Calculated properties

Crystal, Symmetry, Case, Method, Remark, Result
InGaZnO4 with an amorphous structure, -, "O atom (bonded to 2 In, 1 Ga and 1 Zn; 3.51 Å from the defect) at interstitial H (charge -1; as a hydroxyl; nearest metals Ga at 2.6 Å, Zn at 2.6 Å, Zn at 2.8 Å, In at 2.9 Å and In at 3.1 Å)", r2SCAN, "such values missed their lab check; a learned potential made the glass; metals trap two of the electrons, and in HSE06 such forms are almost never as stable as charge +1", ¹⁷O C_Q -1.82 MHz; quadrupole asymmetry parameter η 0.77
NH3 on unpassivated Cu2O(111), -, 0.81 intact molecules per nm², r2SCAN+rVV10 in VASP, -, "adsorption energy, negative when adsorption is favourable -1.62 eV"
Ni2Al3, No. 164, -, r2SCAN, not checked against measurements, Schottky formation energy per f.u. (isolated vacancies) 10.70 eV; E_f of an antisite pair at infinite separation 3.18 eV; E_FP(Ni) for a non-interacting vacancy and interstitial 1.39 eV; E_FP(Al) for a non-interacting vacancy and interstitial 3.61 eV
monoclinic ZrO2, P21/c, "Cu on Zr's site, charge 0, spin 1/2, about C1 symmetry, nucleus: O with 1 Cu at 1.86 Å and 2 Zr at 2.14 to 2.20 Å, 2.77 Å from the atom with the most spin", PBEsol on HSE06 geometries, -, ¹⁷O A_iso -5.56 MHz; ¹⁷O axial hyperfine parameter b with A∥ = a + 2b -6.71 MHz; ¹⁷O C_Q -6.67 MHz; local spin population from Voronoi analysis 0.043 electrons
electron-induced dipolar dissociation of gaseous NClBr2 into Br⁻ and NClBr⁺, -, -, PBE0-D3(BJ)//ωB97X-D3(BJ), not checked against measurements, thermochemical onset at 0 K 7.60 eV
clean Si(001)-(2×1) with a single subsurface P dopant atom just under the site, -, "reaction BH3(g) → BH2* + H* (dissociative adsorption) at the two atoms of one dimer (bare Si and bare Si), 2.36 nm² surface cell", r2SCAN+rVV10, the saddle covers only a later part of the step, d(B–Si) at the TS (bond formed) 1.99 angstrom; d(H–Si) at the TS (bond formed) 1.53 angstrom; TS bond length of the B–H bond that is cleaved 1.83 angstrom; lower bound on the imaginary frequency of the transition state 309 cm⁻¹
gas-phase reaction Ag(C5Me5) → Ag + C5Me5, -, -, a collision-limit estimate on PBE0-D3(BJ), not checked against measurements, log10 of the upper limit to the high-pressure-limit rate constant (s⁻¹) at 200 °C 5.9; log10 of the upper limit to the high-pressure-limit rate constant (s⁻¹) at 300 °C 7.9; log10 of the upper limit to the high-pressure-limit rate constant (s⁻¹) at 400 °C 9.2
isolated neutral Kr–Xe diatomic system, -, "lowest potential curve found, separated-atom asymptote set to zero", scalar-relativistic LDA, the same calculation in r2SCAN missed its lab check on noble gases' repulsion below 80 eV, pair potential V(r) at r = 3.5 Å -0.007 eV; pair potential V(r) at r = 3.75 Å -0.035 eV
4H-SiC, -, "vacancy–P defect pair (Va_C–P_C), 4H polytype, charge +2, spin 1/2, on the quasi-cubic site of C and the quasi-cubic site of C, about C1 symmetry, nucleus: Si with 3 C at 1.87 to 1.91 Å and 1 Si at 2.63 Å, 3.31 Å from the atom with the most spin", r2SCAN on HSE06 geometries, -, local spin population from Voronoi analysis 0.074 electrons
"(110) facet of CoAl, Al/Co-terminated, with adsorbed CN", -, surface cell area 0.91 nm², rev-vdW-DF2, -, work function at a coverage of 1.1 per nm² 5.22 eV; average Bader charge per adsorbate at a coverage of 1.1 nm⁻² -1.13 e; work function at a coverage of 2.2 per nm² 5.41 eV; average Bader charge per adsorbate at a coverage of 2.2 nm⁻² -1.12 e; work function at a coverage of 3.3 per nm² 5.56 eV; average Bader charge per adsorbate at a coverage of 3.3 nm⁻² -1.11 e
clean copper (100) surface, -, "ordered monolayer of the phosphonic acid C2H7O3P (R-PO(OH)2 → RPO3H* + ½ H2, R = ethyl)", BEEF-vdW on rev-vdW-DF2 geometries, "not checked against measurements; a small difference, which magnifies errors; at one density or more, a proton has passed between the heads, so the equation gives their average form", reaction energy per additional molecule as coverage goes from 4.51 to 5.26 nm⁻² (negative if favourable) -1.2 eV
amorphous 1:3:6 indium-gallium-zinc oxide, -, "Zn atom (bonded to 5 O; 3.06 Å from the defect) at an O vacancy holding one H (charge +1; as H on metal; the missing O was bonded to 2 Ga and 2 Zn; nearest metals Ga at 1.8 Å, Ga at 2.3 Å, Zn at 2.3 Å, Zn at 2.5 Å and Zn at 3.2 Å)", LAK on r2SCAN geometries, such values missed their lab check; a learned potential made the glass, ⁶⁷Zn NMR quadrupolar coupling parameter C_Q 22.3 MHz
H/Si(100)-(2×1) at one H per dimer atom, -, "reaction Si-H* + MoCp2H2 → Si-MoH(C5H5)2* + H2 (MoCp2H2 = bis(cyclopentadienyl)dihydridomolybdenum), A = 1.18 nm², P = 10 Pa", transition-state theory on rev-vdW-DF2//r2SCAN+rVV10, this method missed its lab check on sticking probabilities; with estimated vibrations, "log₁₀ of the net reaction rate per surface site (s⁻¹) at 150 °C, side reactions ignored -14.3; log₁₀ of the net reaction rate per surface site (s⁻¹) at 250 °C, side reactions ignored -11.7; log₁₀ of the net reaction rate per surface site (s⁻¹) at 350 °C, side reactions ignored -9.9; log₁₀ of the net reaction rate per surface site (s⁻¹) at 450 °C, side reactions ignored -8.6"
"La/Al co-substituted Sr4Ti3O10 (Ruddlesden-Popper phase, 1 La replacing Sr and 1 Al replacing Ti in 2 f.u.)", -, "most stable arrangement identified, C2 cell fully relaxed at 0 GPa", HSE06 on r2SCAN+rVV10 geometries, not checked against measurements, theoretical E_g 3.38 eV
amorphous SiBCN containing 8 atomic percent hydrogen (modeled as Si28B24N54C8H10), -, "reaction Si-N + HF → Si-F + H-N of one molecule with one Si-N bond, at one 1.86 Å bond picked for a low transition state, with the attacked Si bonded to 3 N and 1 C, and the leaving N to 3 Si at angles of 107° and 119° to the bond, with the molecule beside it, before it reacts", r2SCAN+rVV10, the glass is a bond-switching model, Bader charge on the attacked Si atom 2.88 e; QTAIM charge of the leaving N atom -2.20 e; Bader charge of the fluorine from the molecule -0.82 e; net Bader charge on the transferring H 0.70 e
aqueous-phase [Al(OH)2(H2O)3]+, -, "five-coordinate TBP, S = 0", B3LYP-D4/C-PCM with 12 explicit outer waters, -, "mean Al–O(hydroxido) bond length 1.781 angstrom; mean aluminum–oxygen distance for inner-sphere water ligands 1.913 angstrom; average number of solute–outer water hydrogen bonds with the solute as donor 6.5; average hydrogen-bond number ⟨N_HB⟩ (donor: outer waters, acceptor: solute) 3.5"